Calculated properties

TaAg3SSe3 in R3m, No. 160, (0001) biaxial strain, ε∥ = -2.25%, ε⊥ = 0 by DFT-r2SCAN => energy difference ΔE with respect to the unstrained lattice 4.588 meV atom⁻¹, ⟨σ∥⟩ (tension positive) -1.165 GPa